compound, system, theory, remark, result
CCHCHC on Rh(100), -, rev-vdW-DF2, -, net Bader charge on the adsorbate -0.73 e; work function change on adsorption (one adsorbate per 1.16 nm²) -0.45 eV; highest harmonic wavenumber of the adsorbate 3057 cm-1
RuO4 adsorbed on H-precovered Ru(10-15) with 14.8 H atoms per nm², slab area 1.35 × 10⁻¹⁴ cm² per cell, rev-vdW-DF2, "the layer rearranges into a higher form than its reference, and a lower one may exist; the layer has a lower arrangement that the search missed", net Bader charge on the adsorbate -2.33 e; work function change on adsorption 0.10 eV; highest harmonic wavenumber of the adsorbate 522 cm-1
CH2CH2OH adsorbed on Mo(110) precovered with 5.3 I per nm², 1.12 nm² cell, rev-vdW-DF2, -, net Bader charge on the adsorbate -0.49 e; work function change on adsorption -0.32 eV; highest harmonic wavenumber of the adsorbate 3560 cm-1
CH2CH2I on CO-precovered Ir(111) (7.8 CO/nm²), slab area 1.03 × 10⁻¹⁴ cm² per cell, rev-vdW-DF2, "the layer rearranges into a higher form than its reference, and a lower one may exist", net Bader charge on the adsorbate 0.25 e; work function change on adsorption -0.74 eV; highest harmonic wavenumber of the adsorbate 3082 cm-1